Simulation summary

zincblende mercury selenide (+2.4% biaxial strain in (111), no Poisson relaxation) was studied in MACE-MPA-0 (machine-learned potential), where its lowest zone-center optical phonon frequency (negative if imaginary) equals 89.62 cm-1.

Within MACE-MPA-0 (machine-learned potential), Pb1 Se2 Sr1 (R-3m) (keeping the CaPbSe2 lattice) is found to have a lowest zone-center optical phonon frequency (negative if imaginary) of 61.89 cm-1.

Within PET-OMat-S (machine-learned potential), Al4SbAs3 (Pmm2) is found to have a lowest zone-center optical phonon frequency (negative if imaginary) of 67.55 cm-1.

HfSnS4 (P2/m) was studied in rVV10, where its lowest zone-center optical phonon frequency (negative if imaginary) equals 37.53 cm-1.

CdZnS2 (P3m1) was studied in revPBE, where its lowest zone-center optical phonon frequency (negative if imaginary) equals 52.95 cm-1.

Cd1 Hg1 S1 Se1 (P3m1) ((0001) biaxial strain, ε = -3%) was studied in Stillinger-Weber (force field), where its lowest zone-center optical phonon frequency (negative if imaginary) equals 64.84 cm-1.

Within PET-MAD-S 1.6 (machine-learned potential), Cu1 H6 Zr1 (R-3m) is found to have a lowest zone-center optical phonon frequency (negative if imaginary) of -197.5 cm-1.

Ge1 Si6 Sn1 (R3m) (at a pressure of 3 GPa) was studied in PET-MAD-S 1.6 (machine-learned potential), where its lowest zone-center optical phonon frequency (negative if imaginary) equals 95.42 cm-1.

marcasite iron disulfide (+0.8% [001] uniaxial strain) was studied in PBE, where its lowest zone-center optical phonon frequency (negative if imaginary) equals 215.8 cm-1.

Within PET-MAD-S 1.6 (machine-learned potential), AuGaTe2 (C2/m) (remark: doubtful: it relaxed to a cell whose proportions differ from the given one's by over 8%) is found to have a lowest zone-center optical phonon frequency (negative if imaginary) of 42.90 cm-1.

AlInN2 (P-4m2) was studied in PBE, where its lowest zone-center optical phonon frequency (negative if imaginary) equals 200.6 cm-1.

Within MACE-MPA-0 (machine-learned potential), Fe1 Si3 (Fm-3m) is found to have a lowest zone-center optical phonon frequency (negative if imaginary) of -69.60 cm-1.